Calculated properties

compound, space group, case, functional, remark, unpaired electron number in the q = 0 state, unpaired electron number in the q = -1 state
MgSe4Zn3, P-43m, "Ag-on-Zn substitution (Ag_Zn), an ordered alloy", r2SCAN, the spin is unsure, 1, 0.0